Formula & System & Functional & Remark & Distance from Al to its nearest bonded Ni neighbour [Å] & Maximum Al–Ni bond length [Å] & Shortest Al–Al bond [Å] & Longest Al-Al bond distance [Å] & d(Al–Ga_ads) [Å] \\
\hline
clean NiAl(110) surface & surface Al atom (bonded to 6 Ni and 2 Al, and to Ga of the adsorbate; 0.2 Å above the adsorbate-free surface's top heavy atom) beside intact adsorbed GaEt3, θ = 1.08 nm⁻² & r2SCAN+rVV10 & at best metastable, as a reacted form is lower & 2.51 & 2.66 & 2.85 & 2.90 & 2.72 \\